Q: What does r2SCAN+rVV10 give for tetragonal Br2IPbRb (space group P4/mbm)?
A: The modulus of the bromine nuclear quadrupole coupling e²Qq/h is 132 MHz and the Br NQR frequency ν_NQR (highest line) is 66.2 MHz.